Simulation summary

| formula | symmetry | theory | maximum absolute local magnetic moment on Mo (atomic-sphere integration) [μ_B] |
|---|---|---|---|
| orthorhombic Sc₃MoO₇ | C222₁ | DFT-HSE06 | 0.49 |